First-principles data

Compound & Case & Method & Remark & Bader net atomic charge on the reacting Si atom, transition state [e] & Bader net atomic charge on the reacting N atom, transition state [e] & Bader net atomic charge on the reacting W atom, transition state [e] & Bader net atomic charge on the reacting F atom, transition state [e] \\
\hline
bare β-Si3N4(0001) surface & reaction WF5* → WF4* + F* (further dissociation; following WF6 → WF5* + F*; the grafted W is bonded to three N of the surface), slab model with a 1.50 nm² lateral cell & r2SCAN+rVV10 & the starting surface has a lower form & 3.06 & -2.38 & 2.95 & -0.73 \\